formula & symmetry & system & method & remark & result \\
\hline
Y5Ge4 & Cmce & r2SCAN-relaxed structure, b < c < a & r²SCAN with spin–orbit coupling + Boltzmann transport with a constant mean free path & the same calculation in r2SCAN missed its lab check; so anisotropic that a polycrystal's value can lie far from the mean & weak-field ordinary Hall coefficient at 295 K with the magnetic field along the a axis 13.1 ×10⁻¹⁰ m³/C; ordinary low-field Hall coefficient R_H for B ∥ b at 295 K (negative for electrons) 6.04 ×10⁻¹⁰ m³/C; R_H (ordinary, B → 0, B ∥ c, T = 295 K, negative if electron-like) 1.07 ×10⁻¹⁰ m³/C; ordinary Hall coefficient R_0 in the weak-field limit at 295 K, averaged over directions (negative for electron-like carriers) 6.74 ×10⁻¹⁰ m³/C \\
gas-phase dissociation EtCpH → EtCp + H & - & parent molecule: 1-ethylcyclopentadiene & ωB97M-V//ωB97X-D3(BJ) & not checked against measurements & BDE at 0 K 3.39 eV \\
reaction Al(CH2CHCH2)(N(CH3)2)2* → Al(CH2CHCH2)(N(CH3)2)* + N(CH3)2* on Al/Rh-terminated RhAl(110) & - & - & harmonic transition-state theory on RPBE//rev-vdW-DF2 & - & log10 of the forward rate constant in s⁻¹ at 200 °C 6.7; log10 of the forward rate constant in s⁻¹ at 300 °C 8.0; log10 of the forward rate constant in s⁻¹ at 400 °C 9.0; log10 of the reverse rate coefficient in s⁻¹ per surface site at 300 °C, for unit coverages of the reacting species 8.1; log10 of the reactive uptake coefficient per gas-surface collision at T = 300 °C -4.8 \\
free-standing SnO monolayer with an H adatom & - & - & r²SCAN+rVV10 & not checked against measurements & binding energy of the free neutral atom to the sheet (positive if bound) 1.06 eV \\
amorphous oxide with a metal composition of In:Ga:Zn = 1:2:1 & - & O atom (bonded to 2 In and 1 Ga; 2.62 Å from the defect) at an O vacancy holding one H (charge -1; as H on metal; the missing O was bonded to 1 In, 2 Ga and 1 Zn; nearest metals Ga at 1.8 Å, In at 2.0 Å, In at 2.2 Å, Zn at 2.5 Å and In at 3.2 Å) & HSE06 on r²SCAN geometries & such values missed their lab check; a learned potential made the glass; the structure isn't a minimum in HSE06; metals trap two of the electrons, and in HSE06 such forms are almost never as stable as charge +1 & ¹⁷O quadrupolar coupling constant C_Q 4.89 MHz \\
the reaction TiCl4* + Si* → TiCl3* + SiCl* on Si-terminated C54-TiSi2(111) precovered with 8.8 Si per nm² & - & 1.36 nm² cell & harmonic transition-state theory on rev-vdW-DF2 & this method missed its lab check on clean surfaces' barriers; the barrier may be too low, as DFT didn't follow the whole path; DFT didn't follow the whole path; may be too fast, as any rise to the separated fragments isn't counted & log10 k_fwd (s⁻¹ per site, unit coverages) at 200 °C 10.6; log10 k_fwd (s⁻¹ per site, unit coverages) at 300 °C 10.9; log10 k_fwd (s⁻¹ per site, unit coverages) at 400 °C 11.0 \\
free-standing (010) nanosheet of β-Ga2O3 (C2/m) containing 10 layers of cations & - & HCl adsorbed on both surfaces at 3 per 69 Å² each, indexed to lattice parameters 12.2, 3.0 and 5.8 Å & r²SCAN on r²SCAN+rVV10 geometries & not checked against measurements; sensitive to the arrangement of H & magnitude of the vacuum-level offset between the two faces 0.38 eV \\
tetragonal Mo5Si3 & I4/mcm & (110) single crystal, in-plane transport perpendicular to [001], fully diffuse surface scattering (p = 0) & r²SCAN + a Boltzmann size-effect model & not checked against measurements; its bulk resistivity comes from a calculation that missed its lab check & thin-film resistivity at 295 K and 5 nm thickness 49.0 uOhm cm; thin-film resistivity at 295 K and 10 nm thickness 44.2 uOhm cm; thin-film resistivity at 295 K and 20 nm thickness 41.8 uOhm cm \\
NH2/H-terminated AlN(10-10) (one NH2 on each surface Al, one H on each surface N) & - & band of the N-H stretch of hydrogen-bonded NH bonded to three Al (one mode per cell) at the reacting site after the step N-H* + SiMe3(NMe2) → N-SiMe3* + HNMe2, cell area 0.9 nm² & DFT (PBEsol) & not checked against measurements; the product may have lower forms; rough, from few k-points & I_IR per cell (in-plane, x + y) 450 km/mol \\
CoSi2 & Fm-3m & unsupported (100) film with a thickness of 3.1 nm, made, 23 atomic planes, both outermost planes Si, [001] transport at 300 K & PBEsol on rescaled r²SCAN geometries & not checked against measurements & ballistic conductance per unit width 31.7 G₀/nm; area-normalized ballistic conductance 0.793 ×10¹⁵ S/m²; ballistic conductance per unit area relative to bulk 0.984; electrical conductivity normalized to the bulk value for the same constant relaxation time 0.872 \\
gas-phase dissociative electron attachment e⁻ + Zr(NMe2)(OH)2 → Zr(NMe2)(OH)⁻ + OH & - & - & B2GP-PLYP-D3(BJ)//ωB97X-D3(BJ) & not checked against measurements; spin-contaminated & thermodynamic threshold energy at 0 K 5.31 eV \\
anatase cell of 8 TiO2 units with 2 Ga and 1 Mo occupying Ti positions & - & lowest-energy config. found, stress = 0, SG Cm & r²SCAN+rVV10 & not checked against measurements & largest oxygen shift from the ideal position 0.07 Å \\
hydroxylated (-111) face of monoclinic-phase ZrO2 bearing 4.5 bridging OH groups per square nanometer & - & O atom (in C5HF6O2; bonded to C, and to Zr of the surface; one of 2 alike) of reacted hexafluoroacetylacetone (enol) (split into C5HF6O2 (on Zr) and H (on O)), surface coverage 0.75 nm⁻² & r²SCAN ΔSCF on r²SCAN+rVV10 geometries & not checked against measurements; other products may be lower; less sure, as electrons probably drifted into a level that the hole pulls down & core-level O 1s binding-energy shift (relative to O bonded to C in gaseous Hhfac) -1.92 eV; final-state (screening) part of the O 1s shift (relative to O bonded to C in gaseous Hhfac) -1.41 eV \\
dipolar dissociation (DD) channel e⁻ + Ni(PF3)2 → [PF3]⁻ + [Ni(PF3)]⁺ + e⁻ (gas phase) & - & - & B2GP-PLYP-D3(BJ)//ωB97X-D3(BJ) & not checked against measurements; the double hybrid and the other functionals disagree & thermodynamic threshold energy at 0 K 10.53 eV \\
Mo & Im-3m & substitutional Si on the Mo site at the 1/2⟨111⟩ 71° mixed dislocation, b = 1/2⟨111⟩, line direction ⟨111⟩, slip plane (110), defect spacing of 8.1 Å along the line & DFT (PBEsol) & the same calculation in r2SCAN missed its lab check in other metals & defect–dislocation interaction energy, with attraction counted as positive 1.03 eV \\
clean (0001) surface of ruthenium & - & reaction [C2H3O2]* + Ru(dmbd)(CO)3 → [C2H3O2]Ru(dmbd)(CO)2* + CO (Ru(dmbd)(CO)3 = tricarbonyl(2,3-dimethylbutadiene)ruthenium) at a full inhibitor layer of acetic acid (bound by AcOH → C2H3O2* + ½ H2; 7.6 per nm²), 1.57 nm² supercell & r²SCAN+rVV10 & not checked against measurements; an unconfirmed saddle & TS energy relative to separated reactants 1.95 eV; activation energy E_a referenced to the adsorbed state 2.39 eV \\
isolated neutral Ca–As atom pair & - & lowest electronic state found, classical scattering, repulsive part of the potential, vs. center-of-mass energy & scalar-relativistic CCSD(T) & not checked against measurements & momentum transfer cross-section σ_mt at a collision energy of 100 eV 3.95 Å²; momentum transfer cross-section σ_mt at a collision energy of 300 eV 2.32 Å²; momentum transfer cross-section σ_mt at a collision energy of 1000 eV 1.13 Å²; momentum transfer cross-section σ_mt at a collision energy of 3000 eV 0.557 Å² \\
transition structure for Mo(NH2O)(OH)Cl2 formation by gas-phase addition of NH3 to MoO2Cl2 & - & step 1 of 2 on the singlet surface & ωB97X-D3(BJ) & spin-contaminated & absolute value of the imaginary frequency 707 1/cm; Mo–N distance for the extra bond between the two reactants 3.04 Å; Mayer bond order of the extra molybdenum–nitrogen bond connecting the two reactant fragments 0.15; Cl–H distance for the extra bond between the two reactants 2.13 Å; Mayer bond order of the extra chlorine–hydrogen bond connecting the two reactant fragments 0.14; O–N distance for the extra bond between the two reactants 1.60 Å \\
added boron atom in amorphous MoN & - & averaged over structural models & r²SCAN on a learned potential's geometries & the chain of hops may not join up in DFT; a learned potential made the glass & mean hop length along the easiest endless path 1.0 Å \\
InGaZnO4 with an amorphous structure & - & Ga atom (bonded to 4 O; 2.91 Å from the defect) at interstitial H (charge -1; as a hydroxyl; nearest metals In at 2.5 Å, Ga at 2.6 Å, Ga at 2.7 Å, In at 2.8 Å and Ga at 2.9 Å) & DFT (r2SCAN) & such values missed their lab check; a learned potential made the glass; metals trap two of the electrons, and in HSE06 such forms are almost never as stable as charge +1 & C_Q(⁷¹Ga) 16.8 MHz; η_Q 0.83 \\
Zn-Si co-doped wurtzite AlN with 16.7% Zn and 16.7% Si on the cation sites & - & (0001) film, -3% biaxial strain, one Al32Zn8Si8N48 SQS & DFT (r2SCAN) & not checked against measurements & clamped static relative permittivity perpendicular to the c axis 8.03; ε_33^S (static) 9.32 \\
SrAg2Ge2 & I4/mmm & r2SCAN structure & r²SCAN with spin–orbit coupling & - & product of bulk resistivity and electron mean free path for current along a, with constant mean free path 18.8 ×10⁻¹⁶ Ω m²; ρλ along the c axis at constant λ 12.2 ×10⁻¹⁶ Ω m²; resistivity × mean free path (constant MFP, based on direction-averaged conductivity) 15.9 ×10⁻¹⁶ Ω m² \\
a vacancy of O at the 180° domain wall on (100) in polar orthorhombic (Pca21) HfO2 & - & with the tetragonal pattern kept and the polar layers in register, charge +2, defect at (0.25, 0.25, 0.25) of the non-polar parent's cell, 4-fold O site, one defect per 51 Å² of wall & r²SCAN on r²SCAN+rVV10 geometries & not checked against measurements; the fixed cell favours places midway through a step; uncorrected for its images' field, which can attract the wall & defect-to-DW binding energy (positive means attraction) 0.287 eV \\
Si & - & carbon–aluminum defect pair (C_Si–Al_Si), ground-state structure at each charge state q & DFT (r2SCAN) & - & minimum principal component of the elastic dipole tensor, charge state -1, Fermi level at the valence band maximum (positive for expansion) -12.7 eV; intermediate principal component of the defect elastic dipole in charge state -1, Fermi energy at the valence-band maximum, positive for a defect that expands the host -12.7 eV; P_max(q = -1, E_F = E_VBM), largest eigenvalue of the elastic dipole tensor (positive = expansion) -11.5 eV \\